Computed values

Calculations on the (100) Fe3 Pt1 surface (I4/mmm, #139) (d_slab = 3.7 Å) with r2SCAN meta-GGA yield a density of states within about 0.2 eV of the Fermi level of 0.813 states/eV per atom, a spin polarisation near the Fermi level of -55.96 % and a largest spin moment on one atom of 3.347 μB.
Calculations on the (100) surface of LaPdAuGe2 (P4/nmm) (6.6 Å film) with vdW-DF-cx yield a density of states within about 0.2 eV of the Fermi level of 0.734 states/eV per atom.
With HSE06 hybrid DFT, we obtain for the (100) Co5 Mn1 Zn2 surface (I4/mmm, #139) (d_slab = 8.0 Å) a density of states within about 0.2 eV of the Fermi level of 0.302 states/eV per atom, a spin polarisation near the Fermi level of -15.15 % and a largest spin moment on one atom of 4.062 μB.
Calculations on a sheet of Mo1 Se8 Ti1 Zr2 (C2/m, #12) (number of layers: 1) with r2SCAN meta-GGA (remark: doubtful) yield a density of states within about 0.2 eV of the Fermi level of 0.526 states/eV per atom.
Calculations on the (010) C4 Hf5 N1 surface (Immm, #71) (d_slab = 4.6 Å) with HSE06 hybrid DFT yield a density of states within about 0.2 eV of the Fermi level of 0.187 states/eV per atom.
Calculations on the (001) A15 Fe surface (Pm-3n, #223) (d_slab = 11.6 Å) with r2SCAN+rVV10 yield a density of states within about 0.2 eV of the Fermi level of 0.737 states/eV per atom, a spin polarisation near the Fermi level of -66.12 % and a largest spin moment on one atom of 3.092 μB.
With HSE06 hybrid DFT, we obtain for the (110) Ca1 Mg1 Y1 Zn1 surface (F-43m, #216) (d_slab = 10.4 Å) a density of states within about 0.2 eV of the Fermi level of 0.602 states/eV per atom.
With HSE06 hybrid DFT, we obtain for the (0001) Mg4 Zn3 surface (P63/m, #176) (d_slab = 9.2 Å) a density of states within about 0.2 eV of the Fermi level of 0.301 states/eV per atom.
With MS1, we obtain for the (0001) surface of Sc4HfAl2 (R-3m) (14.5 Å film) a density of states within about 0.2 eV of the Fermi level of 1.134 states/eV per atom.
Calculations on Ru1 V1 W1 (P4/nmm, #129) with r2SCAN meta-GGA yield a density of states within about 0.2 eV of the Fermi level of 0.629 states/eV per atom.
With BEEF-vdW, we obtain for Cu1 Sr1 (R-3m, #166) a density of states within about 0.2 eV of the Fermi level of 0.579 states/eV per atom.
With PBEsol+SOC, we obtain for rutile VO2 (P42/mnm, #136) a density of states within about 0.2 eV of the Fermi level of 0.513 states/eV per atom, a largest spin moment on one atom of 1.029 μB and a largest orbital moment on one atom, in size of 0.021 μB.